Calculated properties

Formula  Symmetry  Method  Remark  Magnetization M [Bohr magnetons per atom]
elpasolite K$_2$NaTiF$_6$  -  PBE  -  0.1
KSrBi  P4/nmm, tetragonal  r2SCAN+rVV10  -  0.0
sodium antimonate  Cmcm, orthorhombic  r2SCAN  -  0.0
lithium iron(III) pyrophosphate  P2$_1$, monoclinic  r2SCAN+U  -  0.0
ThRhAs  P6$_3$mc, hexagonal  PBE  -  0.0
Pd$_2$PtCu  P4/nmm, tetragonal  r2SCAN  the magnetic order is undecided  0.1
Mn$_2$NiGaSn  P-6m2, hexagonal  r2SCAN  -  1.5
TiCrNi$_3$Si  R3m, rhombohedral  r2SCAN  -  0.0
K$_3$Sm(PO$_4$)$_2$  P2$_1$/m, monoclinic  r2SCAN0  4f moments left out  0.0
Gd$_3$CoRh$_2$Sn$_3$  P-62m, hexagonal  r2SCAN  -  2.5
Sm$_2$MnCrO$_6$  P2$_1$/c, monoclinic  r2SCAN  4f moments left out; the magnetic order is undecided  0.1
Pb$_2$MnSiO$_6$  C2/c, monoclinic  r2SCAN+U  -  0.0
Mg3Fe9Ti4O24  P1  r2SCAN+U  -  0.0
Sr3Lu8ZnO16  Pm  HSE06  -  0.0
AuTlAs  P2$_1$/c, monoclinic  r2SCAN+rVV10  -  0.0
EuInBS$_4$  Ama2, orthorhombic  r2SCAN+rVV10  -  0.0